Simulation summary

BEEF-vdW run on Sr2Zn7In (space group P-4m2, #115), neutral vacancy on the Zn sublattice (VZn) (site 1 of 5), 30-atom cell finished: D(E) averaged from about 0.4 eV below to about 0.4 eV above E_F = 0.498 states/eV per atom
SG4 run on CsScGeBr6 (space group P312), (11-20) surface, 7.0 Å film finished: ionization potential = 6.55 eV
DFT-HSE06 run on ordered Hf0.5Zr0.5WC2 (space group C2/m, #12) finished: calculated band gap = 0.00 eV
PBEsol+DMFT run on FePd4Pt4 (space group C2/m, #12) finished: maximum long-time d-shell magnetic moment in the paramagnetic phase = 2.928 Bohr magnetons, largest instantaneous d-electron local moment = 3.058 Bohr magnetons